LiBaGaP2 in I-4m2, -1% uniaxial strain along [001] by PBEsol (remark: doubtful: the gap is so narrow that the bands may be inverted) => mean electron effective mass 0.29 electron masses
Hf3ZrO8 in Pmm2 by revPBE => mean electron effective mass 0.88 electron masses
GaP, +2.4% biaxial strain in the (001) plane by PBEsol+D3 => mean electron effective mass 0.09 electron masses [expt.: GaP (F-43m): electron mass = 0.254 m_e (n-type, cyclotron mass, B along [100], pulsed-field cyclotron resonance)]
Hf2ZrO6 in P-3m1 by r2SCAN => mean electron effective mass 1.12 electron masses
Ge3Pb5O8 in Imm2 by vdW-DF-C09 => mean electron effective mass 0.30 electron masses
Sr2HfPbO6 in I4/m by LDA => mean electron effective mass 0.40 electron masses
Li2VNbO6 in Fm-3m by vdW-DF (remark: doubtful) => mean electron effective mass 0.40 electron masses
Ca3PCl3 in Pm-3m by AM05 => mean electron effective mass 0.42 electron masses
Ba2Sb2O5 in P21/c, +2% biaxial strain in the (001) plane, other dimensions held by PBE => mean electron effective mass 0.56 electron masses
SnCdO2 in P4mm by r2SCAN => mean electron effective mass 0.38 electron masses
InGa2Al3N6 in Cm, +0.5% uniaxial strain along [001] by r2SCAN => mean electron effective mass 0.25 electron masses
BiSbTe3 in C2 by PBE (remark: doubtful) => mean electron effective mass 0.15 electron masses
Si7Ge in Cm by PBEsol (remark: doubtful: the gap is so narrow that the bands may be inverted) => mean electron effective mass 0.28 electron masses
BaSrHfPbO6 in F-43m by PW91 => mean electron effective mass 0.30 electron masses
Al3InN4 in Pm-3m by WC => mean electron effective mass 0.37 electron masses
LaOH in Fddd, at 3 GPa by optB88-vdW => mean electron effective mass 0.55 electron masses
4H-SiC by PBEsol => mean electron effective mass 0.35 electron masses [expt.: electron mass = 0.36 m_e (4H, 300 K)]
LiAgP2S6 in C2 by GLLB-SC => mean electron effective mass 1.83 electron masses
rock-salt ZnO in Fm-3m, -0.8% biaxial strain in the (001) plane by RPBE => mean electron effective mass 0.20 electron masses [expt.: unstrained ZnO (wurtzite, P63mc): electron mass = 0.27 m_e]
anatase-type SnO2, -1.2% biaxial strain in the (001) plane by PBEsol => mean electron effective mass 0.21 electron masses [expt.: unstrained SnO2 (P42/mnm): electron mass = 0.3 m_e (density-of-states)]
YScAl2O6 in Imm2 by mBJ => mean electron effective mass 1.92 electron masses
3R-WS2 in R3m by PBE+D3(BJ) => mean electron effective mass 0.53 electron masses
InGaN2 in P-4m2 by LDA => mean electron effective mass 0.07 electron masses
Ba2InTaO6 in Fm-3m by PBEsol (remark: doubtful) => mean electron effective mass 2.41 electron masses
Sc2GaAl3N6 in Cm, +0.5% uniaxial strain along [100] by PBEsol => mean electron effective mass 0.43 electron masses
ScNbO4 in P-4m2 by r2SCAN (remark: doubtful) => mean electron effective mass 0.67 electron masses
K2TaNbO6 in P4/mmm, at 2 GPa by rSCAN (remark: doubtful) => mean electron effective mass 0.42 electron masses
NaH in Fm-3m by PBE => mean electron effective mass 0.48 electron masses
alpha-LiAlO2 in R-3m, +1.5% biaxial strain in the (0001) plane by PBEsol => mean electron effective mass 0.50 electron masses
Al6As5Sb in P3m1 by GLLB-SC => mean electron effective mass 0.34 electron masses
Zn2STe in R3m by RPBE => mean electron effective mass 0.11 electron masses
1T-HfS2 in P-3m1, -1% uniaxial strain along [1-100] by LDA (remark: doubtful) => mean electron effective mass 0.49 electron masses